DFT results

We ran r²SCAN on an O atom (bonded to 3 Ga and 1 Zn; to 2 Ga and 1 Zn without the defect; 2.50 Å from the defect) at an O vacancy holding two H (charge 0; as two H on metals; the missing O was bonded to 2 In and 2 Ga; nearest metals Ga at 1.8 Å, In at 2.1 Å, Ga at 2.4 Å, In at 2.5 Å and In at 3.6 Å) in a-InGaZnO₄ obtained at a quenching rate of 270 K ps⁻¹ (remark: such values missed their lab check; a learned potential made the glass) and found that its ¹⁷O quadrupolar coupling constant C_Q is 3.72 MHz and its EFG asymmetry parameter η is 0.83.